At the r2SCAN+rVV10 level, a top Sc atom (originally bonded to 5 F) carrying 1 NMe3 on ScF3(100) at its fivefold site (1.62 nm² cell) (remark: includes a rearrangement of the surface) shows a Bader charge on Sc of 2.26 e, a total Bader charge on the ligands of 0.13 e, an outward relaxation of the Sc atom of 0.19 angstrom, a shortest Sc–surface bond length of 2.01 angstrom and a number of surface bonds retained by the Sc atom of 5.